Simulation summary

With r2SCAN+rVV10, we obtain for a surface Ti atom (bonded to 5 N, and to O of the adsorbate; level with the adsorbate-free surface's top heavy atom; one of 2 alike) beside reacted EtCOOH (split into C3H5O2 (on Ti) and H (on Ti)) on clean TiN(100) (surface concentration Γ = 0.86 nm⁻²) (remark: other products may be lower) a shortest bond length Ti-N of 2.12 Å, a longest bond length Ti-N of 2.14 Å and a bond length Ti-O (to the adsorbate) of 2.06 Å.